Compound	Space group	Method	me* [m_0]
Bi₃AsTe₆	R3m, No. 160	HSE06 + spin-orbit coupling	0.13